Calculated properties

When a Ga atom (bonded to 4 O at 1.75 to 1.91 Å) in a-GaZnO (Ga:Zn = 5:1) (quenched sample no. 4, free of defects) is calculated with r2SCAN (remark: such values missed their lab check; a learned potential made the glass), the ⁷¹Ga quadrupole coupling constant (C_Q) is -25.9 MHz and the asymmetry η_Q of the quadrupole coupling tensor is 0.44.

When a Ga atom (neighbours O at 1.89, 1.91, 1.91, 1.96 and 2.05 Å; nearest metal Ga at 2.86 Å; 2.16 Å from the defect) at an O vacancy (charge +2; the missing O was bonded to 4 Ga; nearest metals Ga at 2.1 Å, Ga at 2.2 Å, Ga at 2.3 Å, Ga at 2.5 Å and Ga at 3.4 Å) in am-Ga2O3 is calculated with r2SCAN (remark: such values missed their lab check; a learned potential made the glass), the ⁷¹Ga quadrupole coupling constant (C_Q) is 15.0 MHz and the asymmetry η_Q of the quadrupole coupling tensor is 0.49.